DFT results

When Li2ZnTi3O8 (P213) ((001) plane strained biaxially by +1.6%, remaining dimensions unchanged) is calculated with PBEsol, the lowest Γ-point phonon frequency excluding acoustic modes (imaginary reported as negative) is 83.19 1/cm, the mean electronic dielectric constant ε∞ is 4.954 and the long-wavelength index of refraction (isotropic average) is 2.226. We ran PET-OMat-S (machine-learned potential) on Sr6FeCoC8 (P-1) and found that its lowest Γ-point phonon frequency excluding acoustic modes (imaginary reported as negative) is 45.46 1/cm. When ZrPd4Au4 (I4/mmm) is calculated with PET-OMat-S (machine-learned potential), the lowest Γ-point phonon frequency excluding acoustic modes (imaginary reported as negative) is 73.54 1/cm. We ran PBEsol on MgPd6Al (P4/mmm) and found that its lowest Γ-point phonon frequency excluding acoustic modes (imaginary reported as negative) is 93.33 1/cm. We ran PBEsol on Ti5Pt4Au (P4/mmm) and found that its lowest Γ-point phonon frequency excluding acoustic modes (imaginary reported as negative) is 46.27 1/cm. We ran PET-OMat-S (machine-learned potential) on Ni4CoAl5 (P4/mmm) and found that its lowest Γ-point phonon frequency excluding acoustic modes (imaginary reported as negative) is 97.79 1/cm. We ran r2SCAN+D3(BJ) on C12H4I4O2S4 (P-1) (at 4.5 GPa) and found that its lowest Γ-point phonon frequency excluding acoustic modes (imaginary reported as negative) is 52.05 1/cm. When SrAg6F8 (R-3) is calculated with PET-MAD-S 1.6 (machine-learned potential), the lowest Γ-point phonon frequency excluding acoustic modes (imaginary reported as negative) is 46.41 1/cm. When ZrFe2Pd9 (P4/mmm) is calculated with PET-OMat-S (machine-learned potential), the lowest Γ-point phonon frequency excluding acoustic modes (imaginary reported as negative) is 76.37 1/cm. When CoCu2Ti4 (R-3m) is calculated with EAM (force field) (remark: doubtful: it relaxed to a cell whose proportions differ from the given one's by over 8%), the lowest Γ-point phonon frequency excluding acoustic modes (imaginary reported as negative) is 51.78 1/cm. When BaBiCuSe3 (Cmcm) is calculated with MACE-MPA-0 (machine-learned potential), the lowest Γ-point phonon frequency excluding acoustic modes (imaginary reported as negative) is 24.81 1/cm. We ran PBEsol on vacancy-ordered double perovskite Cs2TeCl6 (Fm-3m) and found that its lowest Γ-point phonon frequency excluding acoustic modes (imaginary reported as negative) is 43.97 1/cm, its mean electronic dielectric constant ε∞ is 3.396, its long-wavelength index of refraction (isotropic average) is 1.843 and its ne − no is 0.000. We ran SevenNet-0 (machine-learned potential) on FeCo2Pt5Ni2 (P2/m) and found that its lowest Γ-point phonon frequency excluding acoustic modes (imaginary reported as negative) is 30.45 1/cm. When KIrS2 (R-3m) is calculated with PBEsol, the lowest Γ-point phonon frequency excluding acoustic modes (imaginary reported as negative) is 109.7 1/cm, the mean electronic dielectric constant ε∞ is 9.143 and the long-wavelength index of refraction (isotropic average) is 3.024. We ran LDA on Sb4TeSe3Cl4 (P3m1) and found that its lowest Γ-point phonon frequency excluding acoustic modes (imaginary reported as negative) is 59.29 1/cm. When ScGa2AlN4 (Pmm2) is calculated with PET-OMat-S (machine-learned potential), the lowest Γ-point phonon frequency excluding acoustic modes (imaginary reported as negative) is 133.7 1/cm.